Computed values

Ca<sub>3</sub>Y<sub>3</sub>P<sub>3</sub>TeS<sub>2</sub> [Cm, monoclinic] by HSE06 -> ρ<sub>calc</sub> 3.772 g cm⁻³, mean NN distance 2.806 Å, lattice parameter a 7.102 Å, lattice constant b 12.29 Å, cell length c 7.177 Å, β (conventional cell) 109.3 deg
TlInB2O6 [R-3] by r2SCAN -> ρ<sub>calc</sub> 6.573 g cm⁻³, mean NN distance 1.546 Å, lattice parameter a 4.918 Å, cell length c 15.81 Å, mean In–neighbor distance (6 nearest neighbors) 2.167 Å, mean Tl–neighbor distance (6 nearest neighbors) 2.270 Å
La2MnRh4B4 [C2/m] by r2SCAN -> ρ<sub>calc</sub> 8.385 g cm⁻³, mean NN distance 2.303 Å, lattice parameter a 5.457 Å, lattice constant b 11.37 Å, cell length c 5.692 Å, β (conventional cell) 117.9 deg
YSc<sub>3</sub>Al<sub>2</sub>N<sub>6</sub> (yttrium scandium aluminum nitride) [Cm, monoclinic] by HSE06 -> ρ<sub>calc</sub> 4.603 g cm⁻³, mean NN distance 2.154 Å, lattice parameter a 16.21 Å, lattice constant b 3.125 Å, cell length c 5.442 Å, β (conventional cell) 108.8 deg
Au4CdSb3 [Cmmm] by r2SCAN -> ρ<sub>calc</sub> 11.49 g cm⁻³, mean NN distance 2.834 Å, mean Cd–neighbor distance (6 nearest neighbors) 2.841 Å
Ti-Ta-Mo-Co compound Ti<sub>2</sub>TaMoCo<sub>12</sub> [Fmm2, orthorhombic] by r2SCAN (remark: doubtful) -> ρ<sub>calc</sub> 9.421 g cm⁻³, mean NN distance 2.424 Å, lattice parameter a 8.334 Å, lattice constant b 9.866 Å, cell length c 9.259 Å, mean Mo–neighbor distance (12 nearest neighbors) 2.584 Å
V2TaMoS8 [Imm2] by rev-vdW-DF2 -> ρ<sub>calc</sub> 4.916 g cm⁻³, mean NN distance 2.395 Å, lattice parameter a 3.210 Å, lattice constant b 24.02 Å, cell length c 5.565 Å, mean V–neighbor distance (6 nearest neighbors) 2.367 Å
Sc-Hf-Zr-Ir compound Sc<sub>3</sub>HfZr<sub>2</sub>Ir<sub>6</sub> [Cmmm, orthorhombic] by r2SCAN -> ρ<sub>calc</sub> 13.30 g cm⁻³, mean NN distance 2.815 Å, lattice parameter a 4.429 Å, lattice constant b 13.28 Å, cell length c 7.001 Å, mean Hf–neighbor distance (14 nearest neighbors) 3.003 Å
MoPt<sub>2</sub>S<sub>5</sub>Te [Cm, monoclinic] by r2SCAN+rVV10 -> ρ<sub>calc</sub> 6.795 g cm⁻³, mean NN distance 2.373 Å, lattice parameter a 5.992 Å, lattice constant b 10.72 Å, cell length c 6.161 Å, β (conventional cell) 107.1 deg
HfTiO<sub>4</sub> (hafnium titanium oxide) [I4<sub>1</sub>md, tetragonal] by HSE06 -> ρ<sub>calc</sub> 7.030 g cm⁻³, mean NN distance 1.961 Å, lattice parameter a 6.667 Å, cell length c 6.172 Å, mean Ti–neighbor distance (6 nearest neighbors) 1.973 Å, mean Hf–neighbor distance (6 nearest neighbors) 2.073 Å [experimental value: HfTiO4 (Pbcn): density = 7.21 g/cm³]
Ta-V-Cr compound TaV<sub>5</sub>Cr<sub>2</sub> [I4/mmm, tetragonal] by PBEsol -> ρ<sub>calc</sub> 8.573 g cm⁻³, mean NN distance 2.538 Å, lattice parameter a 4.163 Å, cell length c 12.06 Å, mean V–neighbor distance (8 nearest neighbors) 2.584 Å, mean Ta–neighbor distance (8 nearest neighbors) 2.633 Å
BaPbTiSnO<sub>6</sub> [Pmmm, orthorhombic] by HSE06 -> ρ<sub>calc</sub> 7.734 g cm⁻³, mean NN distance 2.152 Å, lattice parameter a 4.040 Å, lattice constant b 5.676 Å, cell length c 5.684 Å, mean Ba–neighbor distance (12 nearest neighbors) 2.850 Å
Zn<sub>8</sub>N<sub>4</sub>HF<sub>3</sub> [C222, orthorhombic] by HSE06 -> ρ<sub>calc</sub> 6.007 g cm⁻³, mean NN distance 2.086 Å, lattice parameter a 5.821 Å, lattice constant b 10.39 Å, cell length c 5.822 Å, mean F–neighbor distance (4 nearest neighbors) 2.137 Å
CaZn<sub>3</sub>PS<sub>2</sub>Cl [Immm, orthorhombic] by r2SCAN -> ρ<sub>calc</sub> 3.986 g cm⁻³, mean NN distance 2.480 Å, lattice parameter a 5.115 Å, lattice constant b 5.523 Å, cell length c 10.82 Å, mean Ca–neighbor distance (6 nearest neighbors) 2.724 Å
NaLiCuAs [Ama2] by PBEsol -> ρ<sub>calc</sub> 3.821 g cm⁻³, mean NN distance 2.589 Å, lattice parameter a 5.090 Å, lattice constant b 6.897 Å, cell length c 8.337 Å, mean Na–neighbor distance (15 nearest neighbors) 3.158 Å
Ta-Co-Ru-Al compound Ta<sub>4</sub>CoRu<sub>7</sub>Al<sub>4</sub> [P-43m, cubic] by PBEsol -> ρ<sub>calc</sub> 11.69 g cm⁻³, mean NN distance 2.630 Å, lattice parameter a 6.100 Å, mean Co–neighbor distance (8 nearest neighbors) 2.619 Å, mean Ru–neighbor distance (8 nearest neighbors) 2.644 Å
Zr<sub>3</sub>TiO<sub>8</sub> (zirconium titanium oxide) [Pm, monoclinic] by r2SCAN -> ρ<sub>calc</sub> 4.552 g cm⁻³, mean NN distance 2.036 Å, lattice parameter a 5.076 Å, lattice constant b 3.216 Å, cell length c 10.05 Å, β (conventional cell) 90.90 deg
Sn4Sb3AsS2Te8 [Cm] by rev-vdW-DF2 -> ρ<sub>calc</sub> 6.124 g cm⁻³, mean NN distance 2.979 Å, lattice parameter a 34.94 Å, lattice constant b 4.280 Å, cell length c 7.421 Å, β (conventional cell) 102.2 deg
Ir-Co-Ag-Rh compound Ir<sub>4</sub>Co<sub>6</sub>AgRh [Fmm2, orthorhombic] by PBEsol -> ρ<sub>calc</sub> 14.76 g cm⁻³, mean NN distance 2.519 Å, lattice parameter a 5.282 Å, lattice constant b 7.267 Å, cell length c 15.64 Å, mean Ag–neighbor distance (12 nearest neighbors) 2.622 Å
monoclinic Bi2TeSeS [C2/m] by HSE06+D3 -> ρ<sub>calc</sub> 7.287 g cm⁻³, mean NN distance 2.886 Å, lattice parameter a 20.19 Å, lattice constant b 4.162 Å, cell length c 7.195 Å, β (conventional cell) 98.15 deg
PdTl<sub>2</sub>Br<sub>6</sub> (palladium thallium bromide) [Fm-3m, cubic] by HSE06 -> ρ<sub>calc</sub> 5.817 g cm⁻³, mean NN distance 2.737 Å, lattice parameter a 10.43 Å, average Br nearest-neighbor distance 2.464 Å
BeCdSn<sub>4</sub>Zn<sub>2</sub>Te<sub>8</sub> [P-1, triclinic] by PBEsol -> ρ<sub>calc</sub> 6.819 g cm⁻³, mean NN distance 2.873 Å, lattice parameter a 7.349 Å, lattice constant b 8.401 Å, cell length c 8.429 Å, mean Cd–neighbor distance (6 nearest neighbors) 2.971 Å
Zr<sub>5</sub>S<sub>4</sub> (zirconium sulfide) [I4/m, tetragonal] by r2SCAN -> ρ<sub>calc</sub> 5.243 g cm⁻³, mean NN distance 2.652 Å, lattice parameter a 10.20 Å, cell length c 3.557 Å, mean S–neighbor distance (6 nearest neighbors) 2.678 Å
LaY<sub>5</sub>P<sub>6</sub> (lanthanum yttrium phosphide) [C2/m, monoclinic] by r2SCAN -> ρ<sub>calc</sub> 4.482 g cm⁻³, mean NN distance 2.837 Å, lattice parameter a 7.041 Å, lattice constant b 12.20 Å, cell length c 7.041 Å, β (conventional cell) 109.5 deg
V-Cu-Ni compound V<sub>2</sub>CuNi [C2/m, monoclinic] by r2SCAN -> ρ<sub>calc</sub> 7.778 g cm⁻³, mean NN distance 2.450 Å, lattice parameter a 8.401 Å, lattice constant b 4.922 Å, cell length c 6.233 Å, β (conventional cell) 132.0 deg
Cu<sub>4</sub>ZnHgGe<sub>2</sub>S<sub>2</sub>Se<sub>6</sub> [Cm, monoclinic] by r2SCAN -> ρ<sub>calc</sub> 5.770 g cm⁻³, mean NN distance 2.344 Å, lattice parameter a 11.01 Å, lattice constant b 7.944 Å, cell length c 7.917 Å, β (conventional cell) 90.36 deg
Cd<sub>8</sub>S<sub>2</sub>O<sub>3</sub>SeTe<sub>2</sub> [Pmm2, orthorhombic] by r2SCAN -> ρ<sub>calc</sub> 5.861 g cm⁻³, mean NN distance 2.398 Å, lattice parameter a 4.168 Å, lattice constant b 8.382 Å, cell length c 10.91 Å, mean S–neighbor distance (4 nearest neighbors) 2.542 Å
Ni-Ag-Au-In compound Ni<sub>3</sub>Ag<sub>5</sub>Au<sub>4</sub>In<sub>4</sub> [P-43m, cubic] by r2SCAN -> ρ<sub>calc</sub> 12.06 g cm⁻³, mean NN distance 2.762 Å, lattice parameter a 6.466 Å, mean Ni–neighbor distance (8 nearest neighbors) 2.777 Å, mean Ag–neighbor distance (8 nearest neighbors) 2.814 Å
Ta-V-Ni compound Ta<sub>4</sub>VNi [Amm2, orthorhombic] by r2SCAN -> ρ<sub>calc</sub> 14.38 g cm⁻³, mean NN distance 2.671 Å, lattice parameter a 3.232 Å, lattice constant b 4.562 Å, cell length c 13.05 Å, mean V–neighbor distance (8 nearest neighbors) 2.735 Å
Ga-Mg-Bi compound Ga<sub>2</sub>Mg<sub>3</sub>Bi<sub>3</sub> [Fmmm, orthorhombic] by r2SCAN -> ρ<sub>calc</sub> 7.027 g cm⁻³, mean NN distance 3.132 Å, lattice parameter a 8.569 Å, lattice constant b 9.137 Å, cell length c 10.13 Å, mean Bi–neighbor distance (12 nearest neighbors) 3.287 Å
Ag<sub>2</sub>HgSnS<sub>2</sub>Se<sub>2</sub> [P1, triclinic] by r2SCAN -> ρ<sub>calc</sub> 5.957 g cm⁻³, mean NN distance 2.503 Å, lattice parameter a 7.307 Å, lattice constant b 7.316 Å, cell length c 8.344 Å, mean Ag–neighbor distance (4 nearest neighbors) 2.596 Å
Ag-Au-Cu-Sn compound AgAu<sub>7</sub>CuSn<sub>2</sub> [Cm, monoclinic] by r2SCAN -> ρ<sub>calc</sub> 14.40 g cm⁻³, mean NN distance 2.734 Å, lattice parameter a 14.63 Å, lattice constant b 4.379 Å, cell length c 6.434 Å, β (conventional cell) 90.63 deg